Calculations on trigonal Al₃As₂Bi (space group P3m1) with DFT-LDA yield a heat of formation of -0.2 eV/atom. Calculations on In2GaS3 (space group Immm) with GGA-PBEsol (remark: doubtful: it includes the strain energy of another functional's geometry) yield a heat of formation of -0.4 eV/atom. With r2SCAN meta-GGA, we obtain for trigonal Ta₃GeSn₂ (space group P3m1) a heat of formation of 0.4 eV/atom. Calculations on trigonal MgSnN₂ (space group P3m1) with r2SCAN+D3(BJ) yield a heat of formation of -0.4 eV/atom. With SevenNet-l3i5 (machine-learned potential), we obtain for Pb6SiO8 (space group P63mc) a heat of formation of -1.5 eV/atom. With GGA-PBE, we obtain for orthorhombic BaSn (space group Cmcm) (remark: doubtful: it includes the strain energy of another functional's geometry) a heat of formation of -0.7 eV/atom. Calculations on monoclinic ReMoSe₄ (space group P2₁/m) with GGA-PBE (remark: doubtful: it includes the strain energy of another functional's geometry) yield a heat of formation of -0.4 eV/atom. With LAK, we obtain for cubic BaHF (space group F4̄3m) a heat of formation of -2.4 eV/atom. With GGA-PBE, we obtain for orthorhombic Cd₂SnCuO₄ (space group Pmm2) a heat of formation of -0.8 eV/atom. With r2SCAN meta-GGA, we obtain for monoclinic HfTaMoC₃ (space group C2/c) (remark: doubtful: it includes the strain energy of another functional's geometry) a heat of formation of -0.6 eV/atom. Calculations on monoclinic Pb₄GeSn₃ (space group P2) with PET-OMat-S (machine-learned potential) yield a heat of formation of 0.2 eV/atom. With MACE-MPA-0 (machine-learned potential), we obtain for trigonal VSi₃C₄ (space group P3m1) a heat of formation of -0.1 eV/atom.